When CoNaSSe (space group R3m, #160) is calculated with r²SCAN, the energy above the hull (EAH) is 40 meV atom⁻¹, the crystal binding energy relative to isolated atoms is 3.56 eV atom⁻¹ and the calculated density is 4.54 g/cm^3.